* hexagonal Mg₅Zn (P6̄2m): r2SCAN resistivity from phonons at 300 K (in the basal plane) 9.255 μΩ cm, resistivity from phonons at 300 K (along c) 6.404 μΩ cm, electron-phonon coupling constant λ 0.309, electrons' mean free path at 300 K 15.94 nm